First-principles data

Q: What does PBEsol give for the (100) surface of orthorhombic Zn5S2Se2Te (Imm2) (film thickness 6.0 Å)?
A: The ionization potential is 5.18 eV.

Q: What does LDA give for a 2D sheet of rhombohedral CdCl2 (R-3m) (1L)?
A: The ionization potential is 8.17 eV.